Calculated properties

substitutional W at the In site with added H near the interface between amorphous Al2O3 and bixbyite In2O3(001), 3.7 Å past interface 1 into the bixbyite In2O3 | hybrid DFT (HSE06) (remark: one site in one model; shallow levels aren't counted; the passivant doesn't stay bonded at the defect) | stable charge state with the Fermi level at the valence band maximum of bixbyite In2O3 4 e | most stable charge state for EF at the bixbyite In2O3 CBM 3 e